Calculated properties

| Formula | Space group | Theory | Remark | net magnetic moment μ [μB/atom] |
|---|---|---|---|---|
| calcium rhodium oxide Ca₂RhO₄ | #55 | DFT-r2SCAN | the magnetic order is undecided | 0.14 |
| iron iridium silicide FeIrSi | #189 | DFT-r2SCAN | - | 0.98 |